MgPt9Al2 (P4/mmm), gallium dopant on an aluminum site, site fraction 1/8 / r2SCAN+SOC / DOS within ~0.4 eV of EF 0.630 states/eV per atom
Zr2AuAl2 (100) surface (P4/mbm), 19.7 Å slab / rVV10 / computed bandgap 0.0 eV
ZrAsS (100) surface (Immm), 3.6 Å slab / PBEsol / DOS within ~0.2 eV of EF 0.086 states/eV per atom
WMo9Ge6 (C2), neutral interstitial nitrogen, 32-atom simulation cell / PBEsol / DOS within ~0.4 eV of EF 0.698 states/eV per atom
CsK4H5 (C2/m) / HSE06 / computed minimum direct energy gap 3.994 eV
ThC, (001) film, about 8 Å thick, with Zr for the outermost Th / HSE06 / computed bandgap 0.0 eV
TiV2Mo (F-43m), (110) surface, 4.3 Å film / LDA / DOS within ~0.2 eV of EF 1.782 states/eV per atom
La3Mn2N5 (Immm) / BEEF-vdW (remark: not the ground state) / total magnetic moment per atom 0.4 μ_B/atom
Zr3SiN (Cmcm) / r2SCAN / cell length a 3.468 Å / b-axis lattice constant 11.13 Å / unit-cell parameter c 8.604 Å / theoretical density 6.312 g/cc / mean nearest-neighbor separation 2.367 Å / shortest interatomic contact 2.249 Å
Ag12In3Au (Fmm2) / r2SCAN / computed bandgap 0.0 eV
CoNi (C2/m), (001) surface, 15.1 Å film / r2SCAN / computed bandgap 0.0 eV
Al2SiSe (110) surface (I-42d), 8.0 Å slab / HSE03 / valence band maximum below the vacuum level 5.4 eV
ScVO4 (C2/c), Ge substituting for V, 1 in 4 / r2SCAN / net magnetic moment of the simulation cell (spin only) 0.999 Bohr magnetons / largest on-site spin moment 0.116 Bohr magnetons
A15 Nb3Ge (Pm-3n), lithium dopant on a germanium site, 25% Li-doped / PBEsol (remark: doubtful: the average over energy may be far from the value at the Fermi level itself, and can even change the other way) / DOS within ~0.4 eV of EF 1.157 states/eV per atom
Sc6Ru4Ir (Imm2) / BEEF-vdW / mean atomic volume 18 Å³/atom
Sb2SeS3 (Cm) / HSE06+D3 / theoretical density 4.620 g/cc / mean nearest-neighbor separation 2.364 Å / cell length a 15.55 Å / b-axis lattice constant 3.932 Å / unit-cell parameter c 11.89 Å / β (conventional cell) 124.1 degrees
YMnFeGe2, (100) film, about 8 Å thick / PBEsol / DOS within ~0.2 eV of EF 0.809 states/eV per atom / electron spin polarization in an energy window around EF -32.43 % / largest on-site spin moment 2.816 Bohr magnetons
Hf6InSb (Pm-3), Pb substituting for Sb, 1 in 4 / vdW-DF2 / DOS within ~0.4 eV of EF 1.161 states/eV per atom
CsNaPH (11-20) surface (P3m1), 20.3 Å slab / PBEsol / computed bandgap 0.9 eV
Mg5In (100) surface (Amm2), 6.5 Å slab / r2SCAN / vacuum work function 3.4 eV
Nb9Ni2Pt16 (C2/m), middle pair / r2SCAN+SOC / DOS within ~0.4 eV of EF 0.575 states/eV per atom
B1 CaO, strontium dopant on a calcium site, site fraction 1/27 / BLYP (remark: doubtful: it includes the strain energy of another functional's geometry) / substitution energy 0.7 eV
Y2CrMnO6 (010) surface (P21/c), 5.6 Å slab / PBEsol+DMFT (remark: not the ground state) / largest screened d-shell local moment in the paramagnetic phase 3.832 Bohr magnetons / maximum instantaneous local moment of a d shell 3.921 Bohr magnetons
Sr2AuSb (P4/mmm), neutral strontium-site vacancy, 32-atom simulation cell / r2SCAN / DOS within ~0.4 eV of EF 0.318 states/eV per atom